DFT results

Q: What does DFT-PBEsol give for Zn$_{2}$SnGeO$_{6}$ (No. 146) ((0001) in-plane biaxial strain of -0.8%)?
A: The conduction-band effective mass is 0.21 m₀.

Q: What does DFT (LDA) give for In$_{3}$Ga$_{2}$Al$_{2}$P$_{7}$ (No. 160)?
A: The conduction-band effective mass is 0.12 m₀.

Task: estimate the PW91 result for GeZrO$_{3}$ (No. 38).
Answer: conduction-band effective mass 0.60 m₀

Q: What does LDA+U give for MnNiF4 (Cmmm) (remark: not the ground state)?
A: The conduction-band effective mass is 1.76 m₀.

Q: What does BLYP+D3(BJ) give for InAl$_{2}$GaO$_{6}$ (No. 146) ((0001) in-plane biaxial strain of +3%)?
A: The conduction-band effective mass is 0.28 m₀.

Q: What does DFT (LDA) give for ordered AlSe$_{0.75}$S$_{0.25}$ (No. 156) ((0001) in-plane biaxial strain of +3%)?
A: The conduction-band effective mass is 0.67 m₀.

Q: What does DFT-PBE give for CdInAlO$_{4}$ (No. 74) ((001) in-plane biaxial strain of +4.5%)?
A: The conduction-band effective mass is 0.20 m₀.

Q: What does revPBE+D3(BJ) give for Li$_{4}$PCl (No. 166) ((0001) in-plane biaxial strain of +1%)?
A: The conduction-band effective mass is 0.37 m₀.

In the lab, CdS (wurtzite, P63mc) shows an electron mass of 0.208 m_e.
Q: What does DFT-PBEsol give for CdS (No. 186)?
A: The conduction-band effective mass is 0.11 m₀.

Q: What does DFT-PBE give for In$_{2}$GaAl$_{3}$P$_{6}$ (No. 115) (-3% biaxial strain in (110), no Poisson relaxation) (remark: doubtful)?
A: The conduction-band effective mass is 0.34 m₀.

Q: What does WC give for ilmenite-type MgSnO$_{3}$ ((0001) in-plane biaxial strain of -1%)?
A: The conduction-band effective mass is 0.27 m₀.

When unstrained TiO2 (anatase, I41/amd) is measured, the electron mass is 1 m_e (smallest effective mass, slightly oxygen-deficient).
Task: estimate the DFT (r2SCAN) result for TiO2 (P3221) (+0.8% biaxial strain in the (0001) plane).
Answer: conduction-band effective mass 1.20 m₀

In experiments on ZnS (phase not stated), the electron mass is 0.27 m_e (300 K, zincblende and wurtzite not distinguished).
Task: estimate the PBEsol+D3(BJ) result for 8H-ZnS (P63mc).
Answer: conduction-band effective mass 0.17 m₀

Q: What does WC give for ScIn2GaN4 (P3m1) (+2.4% biaxial strain in the (0001) plane)?
A: The conduction-band effective mass is 0.13 m₀.

Experimentally, unstrained RbCl (rock salt, Fm-3m) has an electron mass of 1.04 m_e (polaron mass).
Task: estimate the DFT-PBEsol result for RbCl (Fm-3m) (on the lattice of KCl).
Answer: conduction-band effective mass 0.39 m₀

Q: What does DFT (LDA) give for Zr3Ge3N8 (C2) (-1% biaxial strain in the (100) plane)?
A: The conduction-band effective mass is 0.68 m₀.

Q: What does DFT (r2SCAN) give for BVO$_{4}$ (No. 82) (remark: doubtful)?
A: The conduction-band effective mass is 2.71 m₀.

Task: estimate the optB88-vdW result for ordered W$_{0.5}$Mo$_{0.5}$Te$_{2}$ (No. 187) ((0001) in-plane biaxial strain of -0.75%).
Answer: conduction-band effective mass 0.46 m₀

Task: estimate the DFT (r2SCAN) result for YScSi$_{2}$O$_{7}$ (No. 5) ((001) in-plane biaxial strain of +3.6%) (remark: doubtful).
Answer: conduction-band effective mass 1.29 m₀

Task: estimate the DFT-PBE result for InGa2AlP4 (Pm).
Answer: conduction-band effective mass 0.12 m₀

Q: What does DFT-PBEsol give for HfGeSi$_{2}$O$_{8}$ (No. 6) ((010) in-plane biaxial strain of +1.5%)?
A: The conduction-band effective mass is 0.56 m₀.

Task: estimate the DFT-PBE result for InScF6 (P-3m1, No. 164).
Answer: conduction-band effective mass 0.61 m₀

Q: What does DFT-PBE give for KBiHf2O6 (Pmm2) (remark: doubtful)?
A: The conduction-band effective mass is 1.29 m₀.

Q: What does mBJ give for AlNbO$_{4}$ (No. 115) (P = 12 GPa) (remark: doubtful)?
A: The conduction-band effective mass is 0.97 m₀.

Q: What does DFT-PBEsol give for Mg3ZnF8 (Cmmm)?
A: The conduction-band effective mass is 0.53 m₀.

Q: What does mBJ give for α-quartz GeO$_{2}$?
A: The conduction-band effective mass is 0.55 m₀.

Q: What does r²SCAN+D3(BJ) give for W$_{2}$Mo$_{2}$S$_{7}$Se (No. 6) (-2.4% biaxial strain in (001), no Poisson relaxation) (remark: doubtful)?
A: The conduction-band effective mass is 0.69 m₀.

Task: estimate the DFT-PBEsol result for ordered GaAs$_{0.5}$P$_{0.5}$ (No. 8) ([001] axis strained by +2%, remaining dimensions unchanged).
Answer: conduction-band effective mass 0.06 m₀

Q: What does DFT-PBE give for K$_{2}$TaNbO$_{6}$ (No. 99) (remark: doubtful)?
A: The conduction-band effective mass is 0.43 m₀.

Task: estimate the DFT-PBEsol result for K3TaO8 (I-42m) (-1.6% biaxial strain in the (001) plane).
Answer: conduction-band effective mass 1.53 m₀

Q: What does DFT-PBEsol give for Sr$_{2}$HfTiO$_{6}$ (No. 25) (remark: doubtful)?
A: The conduction-band effective mass is 1.82 m₀.

Q: What does DFT-PBEsol give for B4AlNAs4 (R3m)?
A: The conduction-band effective mass is 0.41 m₀.